{"formula": "Gd₄Fe₉Co₅", "sg": "R3̄m", "xc": "DFT-PBE", "ρ [g/cm^3]": 8.73, "formation energy with respect to competing phases [meV per atom]": 3, "E_coh per atom [eV per atom]": 4.77, "D(E_F) [per eV per atom]": 0.93}
{"formula": "Ba₂Mg₁₄Al₃", "sg": "R3̄m", "xc": "DFT-PBEsol", "ρ [g/cm^3]": 2.50, "D(E_F) [per eV per atom]": 0.44}
{"formula": "2H-tungsten(IV) telluride", "xc": "r²SCAN+rVV10", "ρ [g/cm^3]": 9.18, "formation energy with respect to competing phases [meV per atom]": 45, "E_coh per atom [eV per atom]": 4.54, "expt.": "WTe2 (orthorhombic, Pmn21): density 9.43 g/cm³ (298 K)"}
{"formula": "Cr₂MoAsO₈", "sg": "Immm", "xc": "DFT-r2SCAN", "ρ [g/cm^3]": 5.58, "E_coh per atom [eV per atom]": 5.20}